Calculated properties

* bare tungsten(110), reaction C5H7N2* + H2 → IMe + H* at a full inhibitor layer of 1,3-dimethylimidazol-2-ylidene (bound by IMe → C5H7N2* + ½ H2; 3.4 per nm²), A = 1.48 nm² per cell: optB88-vdW//r2SCAN+rVV10 (remark: r2SCAN+rVV10 missed its lab check on layers' densities and losses) reaction energy with the products still adsorbed, referenced to the separated reactants -0.30 eV, ΔE_rxn (separated reactants → separated products) 1.54 eV, desorption energy of the gaseous by-product 1.85 eV
* amorphous SiO₂ with adsorbed O-Co(CO)₂* (OH density 4.1 per nm²) from the reaction of CpCo(CO)2 with O-H* that releases cyclopentadiene, reaction Co(CO)2* + H2 → Co(CO)(H2)* + CO, at a gas pressure of 10 Pa, in a 1.45 nm² simulation cell: transition-state theory on HSE06-D3(BJ)//r2SCAN+rVV10 (remark: not checked against measurements; one patch of a glass that a learned potential made; the precursor's own reaction is doubtful; the slab has a lower form) Arrhenius desorption energy E_des of the gaseous product, T = 250 °C 0.16 eV, log10 of the desorption rate constant of the gaseous product in s⁻¹ at 250 °C 12.8
* amorphous HfO2 with 6.7 OH per nm², reaction O-H* + Hf(NMe2)4 → O-Hf(NMe2)3* + HNMe2 (Hf(NMe2)4 = tetrakis(dimethylamido)hafnium) at a full inhibitor layer of (3-aminopropyl)triethoxysilane (bound by APTES + H* → SiC7H18NO2* + C2H6O; 1.7 per nm²), 1.19 nm² cell, gas at 10 Pa: transition-state theory on HSE06-D3(BJ)//r2SCAN+rVV10 (remark: not checked against measurements; from a constrained structure, not a true saddle; one patch of a glass that a learned potential made; the separated products may be too high; the true top may be higher; with estimated vibrations) lg(r_net / s⁻¹) per site, competing pathways excluded, T = 150 °C -16.4, lg(r_net / s⁻¹) per site, competing pathways excluded, T = 250 °C -14.3, lg(r_net / s⁻¹) per site, competing pathways excluded, T = 350 °C -12.9
* bare ruthenium(0001), HfCl4 adsorbed on a full inhibitor layer of p-toluidine (bound by toluidine → C7H8N* + ½ H2; 1.9 per nm²), less one molecule per cell,, A = 1.57 nm² per cell: rev-vdW-DF2//r2SCAN+rVV10 (remark: not checked against measurements) molecular adsorption energy (negative if bound) -2.63 eV
* bare molybdenum(110), AlCl3 adsorbed, at a gas pressure of 10 Pa, in a 1.12 nm² simulation cell: transition-state theory on r2SCAN+rVV10 log10(equilibrium coverage) of the molecularly adsorbed species at 250 °C, as a fraction of sites and with reactions neglected 0.0
* amorphous Si₃N₄ with 4.3×10¹⁴ cm⁻² NH₂ and 4.3×10¹⁴ cm⁻² NH, reaction C4H11O3Si* + H2O → Si(nBu)(OH)3 + OH* at a full inhibitor layer of butyltrihydroxysilane (bound by Si(nBu)(OH)3 + NH2* → SiC4H11O3* + NH3; 3.4 per nm²), at a gas pressure of 10 Pa, in a 1.16 nm² simulation cell: transition-state theory on HSE06-D3(BJ)//r2SCAN+rVV10 (remark: r2SCAN+rVV10 missed its lab check on layers' densities and losses; its edge-sharing tetrahedra may be unusually reactive; one patch of a glass that a learned potential made; the slab has a lower form) Arrhenius activation energy referenced to the adsorbed state at 250 °C 1.84 eV, log k (base 10, k in s⁻¹) for the surface reaction from the adsorbed state at 250 °C -5.9, base-10 logarithm of the reverse rate coefficient in s⁻¹ at 250 °C 0.1, Arrhenius desorption energy E_des of the gaseous product, T = 250 °C 1.13 eV, log10 of the desorption rate constant of the gaseous product in s⁻¹ at 250 °C 9.1, lg of the reactive collision probability at the surface at 250 °C -18.8
* clean TiN(100), reaction [C4H9S]* + Ru(EtCp)(NC4H4) → EtCp* + [C4H9S]Ru(NC4H4) (Ru(EtCp)(NC4H4) = (ethylcyclopentadienyl)(pyrrolyl)ruthenium) at a full inhibitor layer of butanethiol (bound by BuSH → C4H9S* + ½ H2; 5.6 per nm²), less one molecule per cell,, at a gas pressure of 10 Pa, in a 1.78 nm² simulation cell: transition-state theory on r2SCAN+rVV10 (remark: not checked against measurements; from a constrained structure, not a true saddle; its electronic state is in doubt; the reference layer relaxed to a lower form; with estimated vibrations) base-10 logarithm of the Arrhenius A factor for reaction from the adsorbed precursor state in s⁻¹ at 250 °C 13.1, log k (base 10, k in s⁻¹) for the surface reaction from the adsorbed state at 250 °C -30.4
* bare copper(111), HfI4 adsorbed on a full inhibitor layer of butylphosphonic acid (bound by BuPO3H2 → PC4H10O3* + ½ H2; 5.4 per nm²), less one molecule per cell,, A = 1.48 nm² per cell: transition-state theory on optB88-vdW//r2SCAN+rVV10 (remark: not checked against measurements; the reference layer relaxed to a lower form; with estimated vibrations) log10 of the rate coefficient for molecular desorption in s⁻¹ at 150 °C 12.8
* amorphous MoO₃ with an OH density of 4.1 nm⁻², as a model of native Mo oxide, reaction [C2H5O]* + MoO2Cl2 → Cl* + [C2H5O]MoO2Cl at a full inhibitor layer of ethanol (bound by EtOH + OH* → C2H5O* + H2O; 3.4 per nm²), A = 1.46 nm² per cell: r2SCAN+rVV10 (remark: not checked against measurements; one patch of a glass that a learned potential made) reaction energy with the products still adsorbed, referenced to the separated reactants -0.80 eV, ΔE_rxn (separated reactants → separated products) 0.17 eV